Crystal & Space group & System & Method & Remark & Result \\
\hline
IrZn4C3 & P1 & - & r2SCAN & - & volume 13 Å³/atom \\
Fe-Co-Rh-Pd compound FeCo$_2$RhPd$_2$ & Amm2 & - & r2SCAN & - & largest atomic moment 3.38 μB; magnetisation 1.33 T; size of the spin polarisation at Fermi level 60 %; lead of parallel spins over the best other order 76 meV per magnetic atom \\
CaAs$_2$Se$_4$ & C2/c & - & r2SCAN & - & formation energy -0.6 eV/atom \\
CuGeNbO$_5$ & P2$_1$/c & no spin & r2SCAN & - & calculated band gap 1.9 eV \\
Be$_2$SiSe$_4$ & I-4 & - & r2SCAN+rVV10 & - & calculated band gap 2.3 eV \\
Y-Co-Cu compound Y$_6$Co$_{13}$Cu$_5$ & R-3m & - & PBEsol & the magnetic order is undecided & largest atomic moment 1.17 μB; magnetisation 0.43 T; size of the spin polarisation at Fermi level 47 %; lead of parallel spins over the best other order 4 meV per magnetic atom \\
Rh$_3$RuO$_8$ (rhodium ruthenium oxide) & Immm & - & r2SCAN & the magnetic order is undecided & net magnetic moment 0.0 μB/atom \\
FePtSi$_2$ (iron platinum silicide) & Pmn2$_1$ & - & r2SCAN & - & largest atomic moment 1.65 μB; magnetisation 0.00 T; size of the spin polarisation at Fermi level 0.00 %; lead of parallel spins over the best other order -28 meV per magnetic atom \\
Zn$_2$InCrS$_5$ (zinc indium chromium sulfide) & Cm & - & r2SCAN+rVV10 & - & formation energy -0.9 eV/atom \\
Ti$_4$CN$_3$ & R-3m & - & PBEsol+DMFT at 600 K & - & magnetic ions' share of the states at the poorer edge of the gap by DMFT, taken as 0 if there is no gap or a wide band sets it 0.00 % \\
HfMoO$_4$ (hafnium molybdenum oxide) & C2/m & - & r2SCAN+U & - & largest atomic moment 1.15 μB; magnetisation 0.00 T; lead of parallel spins over the best other order -4 meV per magnetic atom \\
CrIrO6 & R-3 & - & r2SCAN & - & largest atomic moment 0.77 μB; magnetisation 0.00 T; size of the spin polarisation at Fermi level 0.00 %; lead of parallel spins over the best other order -6 meV per magnetic atom \\
lanthanum yttrium oxide & Cm & - & r2SCAN & - & formation energy -3.7 eV/atom \\
CaPbMgSnTe$_4$ & Pmmm & - & r2SCAN+rVV10 & - & density 5.98 g/cm³; energy above competing phases 53 meV/atom; cohesive energy 3.46 eV/atom; states at Fermi level 0.01 per eV per atom \\
SbTe$_3$ & C2 & - & r2SCAN+rVV10 & - & formation energy -0.1 eV/atom \\
SrInRuO$_5$ (strontium indium ruthenium oxide) & P-1 & - & r2SCAN & - & density 5.40 g/cm³; energy above competing phases 74 meV/atom; cohesive energy 4.95 eV/atom \\